Computed values

We ran r2SCAN on a Cd dopant on a Ga site in GaPtSr (space group P6_3/mmc) (site fraction 1/8) and found that its lattice constant a is 4.378 Å, its lattice constant c is 8.775 Å, its mean distance from the doped site to its 3 nearest neighbours is 2.697 Å and its change in volume per atom is 0.516 %.
When a Cd dopant on an Al site (site 6 of 7) in ordered In0.125Al0.875P0.25As0.75 (space group Pm) (site fraction 1/14) is calculated with r2SCAN, the lattice constant a is 6.968 Å, the lattice constant b is 4.022 Å, the lattice constant c is 13.43 Å, the mean distance from the doped site to its 4 nearest neighbours is 2.612 Å and the change in volume per atom is 1.186 %.